Crystal	System	Method	Remark	Partial charge of the attacked sodium from Bader analysis [e]	Atoms-in-molecules (AIM) net charge of the leaving oxygen [e]
amorphous Na2Si2O5	reaction Na-O + H2O → Na-OH + H-O of one molecule with one Na-O bond, at one 2.2 Å bond picked as typical, with the attacked Na bonded to 6 O, and the leaving O to 1 Si and 3 Na at angles of 93°, 103° and 124° to the bond, before the molecule comes	r2SCAN+rVV10	a learned potential made the glass	0.87	-1.62